Calculated properties

FrNa2LiCu2P2 (C2/m) / DFT-HSE06 / calculated minimum vertical band gap: 1.363 eV / median optical excitation energy: 3.758 eV
Cd2Hf3O8 (C2/m) / DFT-HSE06 / calculated minimum vertical band gap: 4.920 eV
LuHI2 (P63/mmc), +0.8% uniaxial strain along [11-20] / rev-vdW-DF2 / calculated minimum vertical band gap: 3.033 eV
CuReO4 (I41cd) / r2SCAN+D3(BJ) / calculated minimum vertical band gap: 1.625 eV
InGa3P2Sb2 (Cmm2), uniaxial strain ε = +1.5% along [100] / B3PW91 / calculated minimum vertical band gap: 0.853 eV
InGa3Al4N8 (P3m1), under 12 GPa / DFT-HSE06 / calculated minimum vertical band gap: 2.765 eV / hole effective mass mh* harmonically averaged over directions: 0.834 m0
SnMo2S4Te2 (Cm) / DFT-HSE06 (remark: doubtful) / calculated minimum vertical band gap: 0.782 eV
AlGaP2Te4Se4 (P1), uniaxial strain ε = -0.5% along [100] / TASK / calculated minimum vertical band gap: 1.492 eV